## Cs₃Rb₃Au₄I₂ (C2/m)
HSE06 results
mean distance from Cs to its 6 nearest neighbours: 3.758 Å
mean distance from Rb to its 6 nearest neighbours: 3.675 Å